Calculated properties

[DFT (PBE)] GeSiCSn (space group P3m1) (remark: doubtful: it includes the strain energy of another functional's geometry): E_f = 0.46 eV/atom
[DFT (PBEsol)] CuPt-ordered In2AsSb (space group R3m), -1.6% biaxial strain in the (11-20) plane: cell volume per atom = 30.8 Å³/atom
[DFT (PBE)] In2PAs (space group Pmn21), +1% uniaxial strain along [100]: cell volume per atom = 27.9 Å³/atom
[revTPSS] CdZn3SSe3 (space group R3m), [1-100] axis strained by +2%, remaining dimensions unchanged: hole effective mass (harmonic mean over directions) = 0.283 m_e